Computed values

monoclinic Cd3Sc3Sb3SeS2 (Cm, no. 8), constrained to the Cd3Sc3As3SeS2 lattice; DFT (r2SCAN); theoretical VBM–CBM gap 0.35 eV
cubic CoPdSi (F-43m, no. 216), constrained to the IrPdSi lattice; SOGGA; electronic density of states near the Fermi level (within about 0.2 eV) 0.731 states/eV per atom; average vF 3.828 10⁵ m/s; largest local magnetic moment (spin contribution) 0.050 μ_B
tetragonal LiBaOH (P4/nmm, no. 129); r2SCAN+D4; me* 0.48 m0
CrB-type YSi (Cmcm), +0.8% uniaxial strain along [100]; DFT (r2SCAN) (remark: without LO-TO splitting); maximum zone-center phonon frequency (no LO-TO splitting) 339 cm^-1
MgZnY4Sc2N2 (I4/mmm); HSE12s; vt (polycrystal) 3.757 km s⁻¹; Debye temperature from elastic wave velocities 449.1 K
cubic Mg2Sc6O (Fm-3m, no. 225); optB88-vdW; mean atomic volume 20.6 Å^3/atom
tetragonal TiZn2Sb (P4/mmm, no. 123); HISS; mean atomic volume 17.0 Å^3/atom
tetragonal ZrIr2Li (P4/mmm, no. 123); DFT-PBEsol; lowest q = 0 optical phonon frequency ν_opt (minus sign if imaginary) 91.82 cm^-1; basal-plane resistivity due to electron-phonon scattering at 300 K 15.72 uOhm cm; c-axis electron-phonon resistivity at 300 K 25.15 uOhm cm; dimensionless electron–phonon coupling λel-ph 0.502; electron mean free path (EMFP) at 300 K 7.020 nm